DFT results

MACE-MPA-0 (machine-learned potential) gives a neutral gallium antisite on the tungsten site in WCo2Ga (space group #123) (32-atom cell, from the pure elements) a defect formation energy of 0.05 eV.
r²SCAN+rVV10 predicts that a neutral gallium-site vacancy (site 2 of 2) in ordered Ga0.5Al0.5P (space group #25) (48-atom cell, from the pure elements) has a defect formation energy of 4.94 eV.
r²SCAN gives a neutral phosphorus-site vacancy (next to 4 Al) in GaAl2P3 (space group #186) (36-atom cell, from the pure elements) a defect formation energy of 4.72 eV.
GGA-PBEsol predicts that a neutral Mn vacancy (site 2 of 2) in Mn6IrCo (space group P-6m2) (24-atom cell, from the pure elements) has a defect formation energy of 2.90 eV.